Computed values

r2SCAN run on orthorhombic ZnBiInS4 (space group #74), neutral S monovacancy (next to 1 Bi, 2 In and 1 Zn), calculated in a cell of 28 atoms finished: calculated widest gap in the density of states around E_F = 1.374 eV, calculated HOMO-LUMO gap = 1.374 eV